Formula  Space group  Case  Functional  Vacuum work function [eV]
tetragonal Fe4Ni5(101) surface  P4/mmm  -  r2SCAN meta-GGA  4.32
tetragonal ZrAsS(110) surface  P4/nmm  -  r2SCAN+rVV10  4.00
MgScSe2  P4/mmm  (110) surface  r2SCAN meta-GGA  2.69
Cu3Au-type La3In(221) surface  -  -  r2SCAN meta-GGA  3.01